First-principles data

Hf2N2S (P-3m1), uniaxial strain ε = +2.25% along [0001] | N12 | calculated smallest direct gap: 2.048 eV
In3GaP3As (Pmm2) | DFT (LDA) | calculated smallest direct gap: 0.218 eV
Sc2TiN (Immm), on the lattice of Sc2ZrN | SG4 | density of states within about 0.2 eV of the Fermi level: 0.915 states/eV per atom | mean Fermi velocity: 2.125 10⁵ m/s
MgTi4AlC2 (P-6m2) | MACE-MPA-0 (machine-learned potential) | volume: 14.4 Å³/atom
GaAlN2 (Pmn21) | DFT (r2SCAN) | formation energy: -1.14 eV/atom
CuSn (R-3m) | r²SCAN+rVV10 | density of states within about 0.2 eV of the Fermi level: 0.333 states/eV per atom | energy relative to the P63/mmc structure: 198.7 meV/atom
Cd3ZnS2Te2 (Cm) | PET-MAD-S 1.6+D3(BJ) (machine-learned potential) (remark: without LO-TO splitting) | highest zone-center phonon frequency: 304 cm-1
NbTaSc2Ge2 (P-4m2) | MACE-MPA-0 (machine-learned potential) (remark: doubtful: the cell is unstable against strain in DFT) | bulk modulus: 117 GPa